DFT results

r²SCAN+rVV10 run on C2/c Pd5B2(100) on C2/c V2Se9(110) finished: shortest distance across = 2.42 Å, interface dipole = -0.732 eV
r²SCAN+rVV10 run on film of NaCl-type PaN(111) on orthorhombic MgB₇(001) finished: shortest distance across = 2.44 Å, interface dipole = -0.685 eV
r²SCAN+rVV10 run on Fm-3m Cu(110) on Fd-3m La2Hf2O7(110) finished: shortest distance across = 1.91 Å, interface dipole = 1.59 eV
r²SCAN+rVV10 run on R-3m Sb(0001) on Pnma Ca3SiO(110) finished: shortest distance across = 2.55 Å, interface dipole = 1.59 eV
r²SCAN+rVV10 run on film of tetragonal Y₂BiO₂(001) on cubic SiGe(110) finished: shortest distance across = 2.82 Å, interface dipole = -1.06 eV
r²SCAN+rVV10 run on Fm-3m TbAs(100) on Fd-3m Ge(100) finished: shortest distance across = 2.54 Å, interface dipole = -0.615 eV
r²SCAN+rVV10 run on P63/mmc Mg(0001) on Im-3 IrAs3(100) finished: shortest distance across = 2.56 Å, interface dipole = -1.51 eV
r²SCAN+rVV10 run on film of face-centered cubic Pd(111) on chalcopyrite CuAlTe₂(110) finished: shortest distance across = 2.34 Å, interface dipole = 0.762 eV
r²SCAN+rVV10 run on film of hexagonal La(0001) on rhombohedral ZnSnF₆(011̄2) finished: shortest distance across = 2.21 Å, interface dipole = -2.44 eV
r²SCAN+rVV10 run on film of orthorhombic Mo₂C(010) on tetragonal Ba₄Sb₂O(101) finished: shortest distance across = 2.36 Å, interface dipole = 2.63 eV
r²SCAN+rVV10 run on film of orthorhombic perovskite SrNbO₃(010) on antiferroelectric PbZrO₃(001) finished: shortest distance across = 2.07 Å, interface dipole = -0.257 eV
r²SCAN+rVV10 run on film of rhombohedral NiS(112̄0) on antiferroelectric PbZrO₃(011) finished: shortest distance across = 1.92 Å, interface dipole = 0.594 eV